Calculated properties

formula; symmetry; case; functional; remark; result
Mn2Fe3Ni5; P2/m; neutral Mn-on-Ni antisite (site 3 of 3), 30-atom cell; DFT-PBEsol; doubtful: the cells may be in different spin or electronic states, so their differences needn't come from the stated change; density of states within about 0.4 eV of the Fermi level 1.041 states/eV per atom
hexagonal AsCa2Cu2Sb; P-6m2, #187; neutral point defect V_Cu (next to 3 Sb), 24-atom cell, chemical potentials of the pure elements; optB88-vdW; doubtful: it includes the strain energy of another functional's geometry; formation energy -0.45 eV
cubic AuBiSr; F-43m, #216; (110) face, film 5.0 angstroms in thickness; DFT-HSE06; -; theoretical band gap 0.42 eV
Se6TeTi2; -; 2D slab; mBEEF; -; electron affinity 5.36 eV
HgAs2; P-3m1; (10-11) surface, 13.9 Å film; sX-LDA; doubtful: it includes the strain energy of another functional's geometry; surface energy 0.55 J/m2
GaBN2; P3m1; (11-20) surface, 5.7 Å film; AM05; -; electron affinity 2.98 eV
monoclinic BLa2Pd6Sn; C2/m, #12; -; DFT-PBEsol; -; density of states within about 0.4 eV of the Fermi level 0.470 states/eV per atom
tetragonal Pt5Ru3; P4/mmm, #123; (110) face, film 5.8 angstroms in thickness; DFT-PBEsol; -; theoretical band gap 0.00 eV
hexagonal C2SZr3; P63/mmc, #194; point defect N_C, 1 out of 16; r²SCAN+SOC; -; density of states within about 0.4 eV of the Fermi level 0.242 states/eV per atom
orthorhombic AsBiCa2Cd; Cmc21, #36; -; vdW-DF3-opt1; doubtful: the gap is so narrow that the bands may be inverted; electron effective mass 0.05 m_e
orthorhombic Ce3Co2LaN2Ni2; Fmmm, #69; -; SevenNet-l3i5 (machine-learned potential); -; volume 17.8 Å³/atom
WMo3Se7Te; Pm; neutral Se vacancy (site 7 of 7), 24-atom cell, from the pure elements; rev-vdW-DF2; doubtful: it includes the strain energy of another functional's geometry; formation energy 2.94 eV